Calculated properties

Calculations on the 119Sn Mössbauer effect in MnSn₃Ti₅ (P6₃/mcm) with DFT-r2SCAN yield an isomer shift at Sn nuclei (CaSnO₃ or SnO₂ standard) of 1.72 mm/s, a quadrupole splitting (QS) at the Sn site of 1.15 mm/s and an electric field gradient Vzz at Sn of -13.6 ×10²¹ V/m². Calculations on the 119Sn Mössbauer effect in AcHSn (Cmcm) with DFT-r2SCAN yield an isomer shift at Sn nuclei (CaSnO₃ or SnO₂ standard) of 1.98 mm/s, a quadrupole splitting (QS) at the Sn site of 1.42 mm/s, an electric field gradient Vzz at Sn of -16.7 ×10²¹ V/m² and a tin electric field gradient (EFG) asymmetry parameter of 0.44. Calculations on the 119Sn Mössbauer effect in AuLaMg₂Sn (I4mm) with DFT-r2SCAN yield an isomer shift at Sn nuclei (CaSnO₃ or SnO₂ standard) of 1.82 mm/s, a quadrupole splitting (QS) at the Sn site of -0.76 mm/s, an electric field gradient Vzz at Sn of 9.17 ×10²¹ V/m² and a tin electric field gradient (EFG) asymmetry parameter of 0.00. Calculations on the 119Sn Mössbauer effect in SnY₄Zn₃ (R3̄m) with DFT-r2SCAN yield an isomer shift at Sn nuclei (CaSnO₃ or SnO₂ standard) of 1.87 mm/s, a quadrupole splitting (QS) at the Sn site of -0.11 mm/s, an electric field gradient Vzz at Sn of 1.36 ×10²¹ V/m² and a tin electric field gradient (EFG) asymmetry parameter of 0.00.